DFT results

r²SCAN molecular dynamics predicts that the recoil ejection of Si(OH) from the surface of β-Si3N4(0001) with 6.0 OH and 6.0 NH per nm² (kick along the outward normal to the group Si(OH) as a whole, which has 3 Si-N bonds to the surface and whose Si lies 1.31 Å below the highest atom, 1.50 nm² cell at 0 K, one trajectory after a recoil of 22.09 eV) has a restoring force on the Si(OH) group at t = 59.42 fs of 1.00 eV/Å, a restoring force on the Si(OH) group at t = 72.65 fs of 1.06 eV/Å and a restoring force on the Si(OH) group at t = 87.98 fs of 0.52 eV/Å.

r²SCAN molecular dynamics predicts that the recoil ejection of Si(OH) from the surface of Si(111), with one OH on each top Si atom (Si(OH) with 3 Si-Si bonds to the surface given 7.871 eV of translational energy straight out along the normal, its Si starting 2.15 Å under the highest atom, single run in a 1.15 nm² cell at 0 K) has a restoring force on the Si(OH) group at t = 113.8 fs of 0.22 eV/Å.